- amorphous InGaZnO4 (cooled at 270 K/ps), metal with the most spin at an O vacancy (charge +1): HSE06 on r2SCAN geometries (remark: not checked against measurements; a learned potential made the glass; this method's Ga and In couplings were 30 to 70% too small in two measured radicals; the isotropic part lacks core polarization; such forms are almost never the stable ones; most sites may ionize in a larger cell; some sites aren't minima in HSE06) isotropic ¹¹⁵In hyperfine coupling (mean over 13 sites where that is In) 3189 MHz, isotropic ¹¹⁵In hyperfine coupling (lowest of 13 sites where that is In) 1656 MHz, isotropic ¹¹⁵In hyperfine coupling (highest of 13 sites where that is In) 5603 MHz, scatter (1σ) of the isotropic ¹¹⁵In hyperfine coupling (over 13 sites where that is In) 1340 MHz, isotropic ¹¹⁵In hyperfine coupling (mean over the 9 sites where it's bonded to 4 O) 3213 MHz, isotropic ¹¹⁵In hyperfine coupling (mean over the 3 sites where it's bonded to 5 O) 3417 MHz